First-principles data

SrSn2Se4 [Ama2, no. 40], temperature: 300 | r2SCAN+rVV10 | share of the heat-carrying phonons' scattering that is by four-phonon collisions at 300 K by the Boltzmann equation in r2SCAN 15 % | free path beyond which half of the heat is carried at 300 K by the Boltzmann equation in r2SCAN 4.3 nm